Calculated properties

According to PBEsol, a neutral Sb-on-As antisite in Fe4SbAs (P4mm) (24-atom cell) has a density of states N(E) averaged over approximately EF ± 0.4 eV of 1.009 states/eV per atom, a degree of spin polarisation around EF of -29.98 % and a maximum local spin moment of 2.346 μ_B.

According to r2SCAN, TaVC2 (R-3m, #166) has a density of states N(E) averaged over approximately EF ± 0.4 eV of 0.409 states/eV per atom.

According to r2SCAN, substitutional Hf on the Li site in LiGa3 (Pm-3m, #221) (1 out of 8) has a density of states N(E) averaged over approximately EF ± 0.4 eV of 0.325 states/eV per atom.

At the r2SCAN level, a substitutional As atom in germanium (Ge) (doped with 6.25% arsenic) shows a density of states N(E) averaged over approximately EF ± 0.4 eV of 0.192 states/eV per atom.

At the r2SCAN level, MoVS2Te2 (P3m1, #156) shows a density of states N(E) averaged over approximately EF ± 0.4 eV of 0.210 states/eV per atom, a degree of spin polarisation around EF of -20.24 % and a maximum local spin moment of 0.820 μ_B.

At the LDA level, substitutional Pb on the In site in a sheet of InGaSe3 (doped with 25% lead) shows a density of states N(E) averaged over approximately EF ± 0.4 eV of 0.144 states/eV per atom.

According to PBEsol, substitutional Sn on the Al site (next to 2 Ir and 6 Rh) in IrRh2Al3 (C2/m, #12) (1 out of 12) has a density of states N(E) averaged over approximately EF ± 0.4 eV of 0.361 states/eV per atom.

According to LDA, cubic Laves phase SrPd2 (Fd-3m) has a density of states N(E) averaged over approximately EF ± 0.4 eV of 0.470 states/eV per atom.